WC gives AsNbO4 (Cmcm) (remark: doubtful: it includes the strain energy of another functional's geometry) a formation energy of -1.95 eV/atom. LDA predicts that CaNi5 intermetallic (P6/mmm) (remark: doubtful) has a formation energy of -0.12 eV/atom. rev-vdW-DF2 gives Ga2PCl (P3m1) a formation energy of -0.32 eV/atom. PBEsol predicts that W2MoN3 (R32) (R32 order with 58% unlike pairs) has a formation energy of -0.38 eV/atom. PET-OMat-S (machine-learned potential) gives antiperovskite ZnCNi3 a formation energy of -0.09 eV/atom. PBEsol predicts that the hafnium zirconium nitride Hf2Zr3N5 (I4/mmm) has a formation energy of -1.97 eV/atom. r2SCAN gives lead zirconate titanate 50/50 (Pb2ZrTiO6) (I4mm) (remark: doubtful: it relaxed to a cell whose proportions differ from the given one's by over 8%) a formation energy of -2.68 eV/atom. PBEsol predicts that CdZn3Te4 (Cm) has a formation energy of -0.38 eV/atom. PBEsol predicts that the palladium titanium germanide PdTiGe2 (Pmm2) has a formation energy of -0.45 eV/atom. SevenNet-0 (machine-learned potential) gives Li2TaPO6 (R-3) a formation energy of -2.33 eV/atom. PBE gives ErHo2Mn4Sn4 intermetallic (Immm) a formation energy of -0.25 eV/atom. LDA gives the titanium cobalt germanide TiCo6Ge6 (P6/mmm) (remark: doubtful: it includes the strain energy of another functional's geometry) a formation energy of -0.37 eV/atom. r2SCAN gives EuGe2-type calcium disilicide (P-3m1) a formation energy of -0.41 eV/atom. Experiment gives CaSi2 (R-3m) a formation enthalpy of -151.04 kJ/mol. r²SCAN+rVV10 gives GeSi11 (C2) a formation energy of 0.00 eV/atom. r2SCAN predicts that dipalladium silicide (Pd2Si) (P-62m) (remark: doubtful: it includes the strain energy of another functional's geometry) has a formation energy of -0.66 eV/atom. Experimentally, Pd2Si (P-62m) has a formation enthalpy of -240 kJ/mol (298 K). PET-OMat-S (machine-learned potential) predicts that In2Bi intermetallic (Fd-3m) has a formation energy of 0.14 eV/atom. PBEsol predicts that CaPb2Bi2 intermetallic (P-3m1) has a formation energy of -0.23 eV/atom. r²SCAN+rVV10 gives cubic cobalt zirconium hexafluoride (Fm-3m) a formation energy of -3.28 eV/atom. LAK predicts that CoCuIn2 intermetallic (P4/mmm) (remark: not the ground state; doubtful: it includes the strain energy of another functional's geometry) has a formation energy of 0.23 eV/atom. rev-vdW-DF2 gives CuInSn intermetallic (I4mm) a formation energy of 0.10 eV/atom. PBE predicts that Mg8S7Se (P3m1) (remark: doubtful: it includes the strain energy of another functional's geometry) has a formation energy of -1.36 eV/atom. vdW-DF-cx predicts that PbSi5Ge6 (Cm) has a formation energy of 0.12 eV/atom. revPBE gives LaNiAl3 (I4mm) a formation energy of -0.55 eV/atom. PBE gives the magnesium zinc oxide MgZn3O4 (Amm2) a formation energy of -1.74 eV/atom.